DFT results

| Formula | Symmetry | Functional | Mean distance between the arsenic site and the 14 closest atoms [Å] |
|---|---|---|---|
| InAs | C2/m | PBEsol | 3.264 |